First-principles data

Calculations on MgTaCo4Ga2 (space group P4/mmm) with PBEsol+SOC yield a magnetic moment per atom of 0.14 μB/atom.

With mBEEF, we obtain for vanadium(IV) oxide (space group Cmcm) a magnetic moment per atom of 0.33 μB/atom.

Calculations on Zn2Fe3Ge (space group R-3m) (uud state) with LDA yield a magnetic moment per atom of 0.19 μB/atom.

With r2SCAN, we obtain for TmMn2Sn2 (space group I4/mmm) (on the lattice of TmMn2Ge2) a magnetic moment per atom of 1.67 μB/atom.

Calculations on CoPd (space group R-3m) (external pressure of 9 GPa) with BLYP+SOC yield a magnetic moment per atom of 1.03 μB/atom. In the lab, CoPd (Fm-3m) at ambient pressure shows a saturation moment per atom of 1.16 μB (extrapolated to 0 K and infinite field, magnetic induction).

With vdW-DF-cx+SOC, we obtain for Nb2Co4Al3 (space group P-3m1) a magnetic moment per atom of 0.35 μB/atom.

With HSE06+D3(BJ), we obtain for CuSn3Zn2O6 (space group Cmm2) a magnetic moment per atom of 0.08 μB/atom.

Calculations on TaNiCo4 (space group F-43m) with BLYP yield a magnetic moment per atom of 0.62 μB/atom.

With PBEsol, we obtain for BaEu4Y4 (space group I4/mmm) a magnetic moment per atom of 3.34 μB/atom.

Calculations on Hf2VS6 (space group R-3) (biaxially strained by -1.5% in the (0001) plane) with rev-vdW-DF2 yield a magnetic moment per atom of 0.11 μB/atom.

Calculations on WMn2B4 (space group Immm) (+4.5% biaxial strain in the (010) plane) with LDA yield a magnetic moment per atom of 0.47 μB/atom.

Calculations on Cr3Pb3STe5 (space group Cm) with TASK yield a magnetic moment per atom of 1.00 μB/atom.